First-principles data

Compound  Symmetry  Case  Method  Result
CoAgAl₂  #225  under 7.5 GPa  DFT (LDA)  electronic density of states near the Fermi level (within about 0.2 eV) 0.547 states/eV per atom; mean carrier speed at the Fermi energy 5.431 10⁵ m/s
VO₂  #42  -  DFT (r2SCAN)  electronic density of states near the Fermi level (within about 0.2 eV) 0.411 states/eV per atom; mean carrier speed at the Fermi energy 1.544 10⁵ m/s; degree of spin polarisation around EF -74.31 %; maximum site-projected spin moment 0.656 μ_B
Ag₂CoSiTe₄  #121  -  BLYP  electronic density of states near the Fermi level (within about 0.2 eV) 0.542 states/eV per atom; degree of spin polarisation around EF -54.18 %; maximum site-projected spin moment 2.092 μ_B
Ca₂AuCu₄As₃  #115  (001) plane strained biaxially by +2.4%, remaining dimensions unchanged  DFT (r2SCAN)  electronic density of states near the Fermi level (within about 0.2 eV) 0.307 states/eV per atom; average in-plane stress (σxx + σyy)/2 (tensile > 0) 3.742 GPa
Zr₃Ti₃GaBi₂  #189  +1.6% isotropic strain within the (0001) plane  BLYP  electronic density of states near the Fermi level (within about 0.2 eV) 0.417 states/eV per atom
HfZrTa₂NbC₅  #44  -  DFT (r2SCAN)  electronic density of states near the Fermi level (within about 0.2 eV) 0.298 states/eV per atom
InGa3BBi5  R3m  -  DFT (PBEsol)  electronic density of states near the Fermi level (within about 0.2 eV) 0.162 states/eV per atom
BaCo2Sn2  I4/mmm  on the lattice of BaCo2Ge2  DFT (r2SCAN)  electronic density of states near the Fermi level (within about 0.2 eV) 0.423 states/eV per atom